Computed values

## ZrN [No. 225], free-standing 0.62 nm diameter [111] nanowire, 20-atom Zr₁₀N₁₀ repeat unit
PBEsol on rescaled r2SCAN geometries results
largest atomic magnetic moment: 0.28 μB
lowest atomic magnetic moment (negative if opposed to the largest): -0.06 μB
net sum of the atomic magnetic moments (per 20-atom cell): 0.69 μB

## wurtzite ZnO doped with 16.7% Mg on the cation sites, σ = 0, Zn₄₀Mg₈O₄₈ SQS (one configuration), lowest path found for P reversal of 48 f.u., no constraint on the path
r2SCAN+rVV10 results
remark: not checked against measurements
switching barrier: 62.5 meV per formula unit

## bond scission of adsorbed SiFCH₃ that gives SiCH₃* and F* on molybdenum (110)
optB88-vdW//rev-vdW-DF2 results
remark: the same calculation in rev-vdW-DF2 missed its lab check
activation barrier from the adsorbed reactant: 0.14 eV

## W [No. 229], under uniaxial tension along [110], all other stress components relaxed
RPBE results
true tensile stress (at 1% tensile strain): 3.72 GPa
true tensile stress (at 2.5% tensile strain): 8.97 GPa
true tensile stress (at 5% tensile strain): 17.2 GPa
true tensile stress (at 7.5% tensile strain): 24.3 GPa
true tensile stress (at 10% tensile strain): 29.9 GPa
true tensile stress (at 12.5% tensile strain): 34.1 GPa

## intermediate in the aqueous cleavage of the Si-H bond of Si(SiH3)2(OH)-H (a cluster model of silicon) by water, 3 further explicit waters, in pure water, associative path; at this point: adduct
B3LYP-D4/C-PCM results
Si-H distance (bond to the leaving group): 1.567 Å

## reaction cyclo[C(CH(CH3)2)CHCH2C(CH3)CHCH]* → cymene* + H* on Ru(10-11), cymene: p-cymene
RPBE//rev-vdW-DF2 results
remark: the saddle is mainly another motion than the bond's breaking
activation barrier from the adsorbed reactant: 0.33 eV

## interstitial H in a non-crystalline In-Ga-Zn mixed oxide (In:Ga:Zn = 1:3:6 by moles of metal)
DD-PBE0 results
remark: a learned potential made the glass; not checked against measurements; some of its traps are shallow in r2SCAN, and may ionise in a larger cell
standard deviation over sites of the energy as a hydroxyl beside two trapped electrons less that as a hydride (charge -1): 0.44 eV

## CuAl [No. 12], randomly placed Al vacancies, concentration 6% on the aluminum sublattice, 3.0 per 100 sites overall
LDA on PBEsol geometries results
density of states at the Fermi level: 0.21 states/(eV atom)

## amorphous indium-zinc oxide (1:1 In:Zn), O atom (bonded to 4 In; 2.92 Å from the defect) at interstitial H (charge -1; as H on metal; nearest metals Zn at 1.7 Å, In at 1.8 Å, Zn at 2.5 Å, In at 2.8 Å and Zn at 3.3 Å)
LAK on r2SCAN geometries results
remark: such values missed their lab check; a learned potential made the glass; usually not the lowest form at this charge
quadrupole coupling C_Q of ¹⁷O: 1.84 MHz

## SiMe3(NMe2) adsorbed on bare α-MoO3(010), molecular adsorption, coverage 0.77 nm⁻²
r2SCAN+rVV10 results
remark: the gap nearly closes, so it's sensitive to the cell and method; at best metastable, as a reacted form is lower in r2SCAN+rVV10
shortest nonbonded distance from adsorbate N to surface O: 2.81 Å
largest change in Si-N bond length on adsorption: 0.042 Å
largest change in Si-C bond length on adsorption: -0.018 Å

## gas-phase reaction P(NEt2)3 + H2O → P(NEt2)2(OH) + HNEt2
ωB97M(2)//PBE0-D3(BJ) results
remark: not checked against measurements; the barrier from the reactants' complex may be much higher
activation enthalpy at 298 K (one step, from separated reactants): 127.7 kJ/mol

## splitting of surface-bound H₂O into adsorbed OH and one hydrogen adatom on the silicon-terminated (112) face of tetragonal MoSi₂ precovered with 14.5 oxygen atoms per square nanometer, periodic surface cell of 1.24 square nanometres
rev-vdW-DF2 results
remark: this method missed its lab check on clean surfaces' barriers; the layer has a lower arrangement that the search missed; the barrier may be too high, as the path starts above the reactants' lowest state; the surface itself rearranges; the layer rearranges into a higher form than its reference, and a lower one may exist; may include a further rebuilding of the surface
energy of the transition state less that on the clean surface, both relative to the gas: 0.30 eV

## BCl₃ adsorbed on low-cristobalite SiO₂(101) with a surface F density of 4.9 nm⁻², molecular adsorption, coverage 0.61 nm⁻²
r2SCAN+rVV10 results
net Bader charge on the adsorbate: 0.02 e
vacuum level shift on adsorption: -0.07 eV

## low-density non-crystalline InGaZnO₄ (mass density 5.24 g/cm³), O atom (neighbours Ga at 1.79 Å (which has 4 O), Zn at 2.08 Å (4 O), In at 2.21 Å (6 O), In at 2.28 Å (5 O); 2.61 Å from the defect) at interstitial H (charge -1; as H on metal; nearest metals In at 1.8 Å, Zn at 2.0 Å, Zn at 2.4 Å, Zn at 2.5 Å and In at 3.2 Å)
HSE06 on r2SCAN geometries results
remark: such values missed their lab check; a learned potential made the glass; usually not the lowest form at this charge
quadrupole coupling C_Q of ¹⁷O: -4.05 MHz
field-gradient asymmetry η: 0.26

## m-ZrO₂, pair made of substitutional carbon on the oxygen site and the hydrogen interstitial, charge 0, spin 1/2, on the O site with 3 Zr at a mean 2.09 Å, about C1 symmetry, nucleus: Zr with 6 O at 2.04 to 2.29 Å and 1 C at 2.33 Å, 2.33 Å from the atom with the most spin
DD-PBE0 on HSE06 geometries results
remark: this charge is never the stable one; the isotropic part is numerically unsure by about 3 MHz; the isotropic part lacks core polarization
isotropic ⁹¹Zr hyperfine coupling a: -39.0 MHz

## gas-phase reaction WCl6 + NH3 → WCl5(NH2) + HCl
r2SCAN-D4//PBE0-D3(BJ) results
remark: not checked against measurements
reaction enthalpy at 298 K: 10.4 kJ/mol